Calculated properties

[DFT (PBE)] Fe2Ni3 (Immm), (001) surface, 12.6 Å film: magnetization M = 1.48 μB/atom
[DFT (PBE)] rutile CrO2(100) slab (P42/mnm, No. 136), 11.1 Å thick: magnetization M = 0.67 μB/atom
[DFT (PBEsol)] FeCoB(110) slab (Fmmm, No. 69), 5.3 Å thick: magnetization M = 1.11 μB/atom
[DFT (PBE)] CoAl (R-3m), (10-10) surface, 3.9 Å film: magnetization M = 0.47 μB/atom